Q: What does DFT (r2SCAN) give for the CdS(10-10)–Ru2Si interface?
A: The interface energy is 1.28 J/m².